Task: estimate the r2SCAN+rVV10 result for rhombohedral Bi4S3Se3 (space group R3m, No. 160).
Answer: magnetic moment 0.00 μB per atom

Task: estimate the r²SCAN result for Ba8Nb7O24 (space group P3m1) (remark: the magnetic order is undecided).
Answer: magnetic moment 0.01 μB per atom

Q: What does r²SCAN give for tetragonal GeNa2Se4Zn (space group I-4, No. 82)?
A: The magnetic moment is 0.00 μB per atom.

Task: estimate the HSE result for orthorhombic Al2Ba2O5 (space group Pbca, No. 61).
Answer: magnetic moment 0.00 μB per atom

Task: estimate the r²SCAN result for Ta3Mo (space group Cmmm).
Answer: magnetic moment 0.00 μB per atom

Q: What does r²SCAN give for Pr2MgNi2 (space group P4/mbm) (remark: 4f moments left out)?
A: The magnetic moment is 0.00 μB per atom.

Q: What does r²SCAN give for orthorhombic Gd7Ir2Se2 (space group Imm2, No. 44)?
A: The magnetic moment is 0.00 μB per atom.

Q: What does r2SCAN+rVV10 give for NiZn5 (space group P-62m)?
A: The magnetic moment is 0.00 μB per atom.

Q: What does optB88-vdW give for monoclinic S3Sn4Te (space group Pm, No. 6)?
A: The magnetic moment is 0.00 μB per atom.

Q: What does r²SCAN give for Mn2Co3Ga (space group Cmmm)?
A: The magnetic moment is 0.00 μB per atom.

Q: What does r²SCAN give for Nd3S4 (space group I-43d) (remark: 4f moments left out)?
A: The magnetic moment is 0.00 μB per atom.

Q: What does r²SCAN give for rhombohedral Li5PdZn (space group R3m, No. 160)?
A: The magnetic moment is 0.00 μB per atom.

Q: What does r²SCAN give for AgHgTeF (space group Pmma)?
A: The magnetic moment is 0.00 μB per atom.

Task: estimate the r²SCAN result for X2-O5Sc2Si.
Answer: magnetic moment 0.00 μB per atom

Q: What does r²SCAN give for cubic Ca3Ga4Ni4 (space group I-43m, No. 217)?
A: The magnetic moment is 0.00 μB per atom.

Q: What does HSE give for cubic As4O6 (space group Fd-3m, No. 227)?
A: The magnetic moment is 0.00 μB per atom.

Task: estimate the r²SCAN result for ScNbNi2Ge2 (space group R3m).
Answer: magnetic moment 0.00 μB per atom

Q: What does r²SCAN give for D019 Ir3Mo?
A: The magnetic moment is 0.00 μB per atom.

Q: What does r²SCAN give for monoclinic Al2SZr4 (space group C2/m, No. 12)?
A: The magnetic moment is 0.00 μB per atom.

Task: estimate the r2SCAN+rVV10 result for monoclinic BiSeTe (space group C2/m, No. 12).
Answer: magnetic moment 0.00 μB per atom

Task: estimate the r2SCAN+rVV10 result for orthorhombic Bi3Ca3Rh2 (space group Cmcm, No. 63).
Answer: magnetic moment 0.00 μB per atom

Task: estimate the r2SCAN+rVV10 result for triclinic Ge4SSe3 (space group P-1, No. 2).
Answer: magnetic moment 0.00 μB per atom

Task: estimate the HSE result for CuHgInTe3 (space group Cm).
Answer: magnetic moment 0.00 μB per atom

Q: What does r²SCAN give for orthorhombic Ba4PtZn3 (space group Pmm2, No. 25)?
A: The magnetic moment is 0.00 μB per atom.

Q: What does r²SCAN give for TbHoFe4 (space group F-43m) (remark: 4f moments left out)?
A: The magnetic moment is 1.28 μB per atom.

Q: What does r²SCAN give for cubic AgLa4Te3 (space group Pm-3m, No. 221)?
A: The magnetic moment is 0.18 μB per atom.

Task: estimate the r2SCAN+rVV10 result for MgScAlO4 (space group P21/m).
Answer: magnetic moment 0.00 μB per atom

Q: What does r2SCAN+rVV10 give for rhombohedral Ho2S3 (space group R-3c, No. 167) (remark: 4f moments left out)?
A: The magnetic moment is 0.00 μB per atom.

Q: What does r²SCAN give for tetragonal C4KN4Tl (space group I4_1/a, No. 88)?
A: The magnetic moment is 0.00 μB per atom.

Task: estimate the r²SCAN result for Sc4Pt3Ag (space group R-3m).
Answer: magnetic moment 0.00 μB per atom

Task: estimate the r²SCAN result for cubic BIr6Ti2 (space group Fm-3m, No. 225).
Answer: magnetic moment 0.00 μB per atom

Q: What does r2SCAN+rVV10 give for Y4Ni2InSi4 (space group C2/m)?
A: The magnetic moment is 0.00 μB per atom.